- Be<sub>2</sub>Ge<sub>2</sub>P<sub>3</sub>Sb [No. 5], on the lattice of Be2Ge2P3As: WC computed band-gap energy 0.28 eV
- TlKS [No. 156], on the lattice of RbTlS: DFT-HSE06 computed band-gap energy 2.11 eV
- AgK<sub>5</sub>O<sub>2</sub>Po [No. 123]: DFT-HSE06 computed band-gap energy 2.36 eV
- HfCa<sub>4</sub>Ge<sub>3</sub>O<sub>12</sub> [No. 2]: GW (G0W0@HSE06) computed band-gap energy 5.90 eV
- CdNb<sub>2</sub>Cl<sub>6</sub> [No. 12]: r2SCAN+D3(BJ)+SOC computed band-gap energy 0.00 eV
- Zn<sub>6</sub>CdO<sub>7</sub> [No. 160]: DFT-HSE06 computed band-gap energy 1.65 eV
- In<sub>2</sub>AgPS<sub>2</sub> [No. 119]: evGW0@r2SCAN computed band-gap energy 1.05 eV
- RbAlBr3Cl3 [P1]: DFT (LDA) computed band-gap energy 1.98 eV
- SnBaNa<sub>2</sub>Br<sub>6</sub> [No. 146]: revM11 computed band-gap energy 8.60 eV
- Mo<sub>2</sub>LaB<sub>2</sub>N [No. 139]: DFT-r2SCAN computed band-gap energy 0.00 eV
- Ga<sub>7</sub>As<sub>6</sub>P [No. 119]: DFT-HSE06 computed band-gap energy 1.53 eV
- Cd2HgS2Te [Imm2]: HISS computed band-gap energy 1.27 eV